Calculated properties

Cu2In2Se2TeS [P1] / PET-OMAD-S (machine-learned potential) / volume: 24.5 Å³ per atom